Simulation summary

r2SCAN + spin-orbit coupling predicts that orthorhombic Ag2HgSiO4 (Fmm2) (remark: The undoped crystal's own electrons and holes change the coefficient by 10 μV/K or more up to 10²⁰ per cm³ at 300 K, up to 10²¹ at 600 K and up to 10²¹ at 900 K, and the second set's often at heavier doping and lower temperature too. Those values, of which some even have their sign reversed, hang on the gap, and on giving electrons and holes the same relaxation time. r2SCAN usually makes a gap too narrow. HSE06 gives these bands a gap of 1.09 eV) has a Seebeck coefficient S (undoped, DOS scattering, 300 K) of -126 uV/K, a Seebeck coefficient S (undoped, DOS scattering, 600 K) of -96 uV/K and a Seebeck coefficient S (undoped, DOS scattering, 900 K) of -85 uV/K.
HSE06 + spin-orbit coupling predicts that orthorhombic ZrNiGe (Pnma) has a Seebeck coefficient S (undoped, DOS scattering, 300 K) of -10 uV/K, a Seebeck coefficient S (undoped, DOS scattering, 600 K) of -9 uV/K and a Seebeck coefficient S (undoped, DOS scattering, 900 K) of -10 uV/K.
r2SCAN + spin-orbit coupling gives monoclinic Zn3Te2Se (Cc) a Seebeck coefficient S (undoped, DOS scattering, 900 K) of -863 uV/K.
r2SCAN + spin-orbit coupling gives CaMgIn4S8 (R3m) (remark: The undoped crystal's own electrons and holes change the coefficient by 10 μV/K or more up to 10¹⁸ per cm³ at 900 K, and the second set's often at heavier doping and lower temperature too. Those values hang on the gap, and on giving electrons and holes the same relaxation time. r2SCAN usually makes a gap too narrow. HSE06 gives these bands a gap of 1.52 eV) a Seebeck coefficient S (undoped, DOS scattering, 600 K) of -864 uV/K and a Seebeck coefficient S (undoped, DOS scattering, 900 K) of -541 uV/K.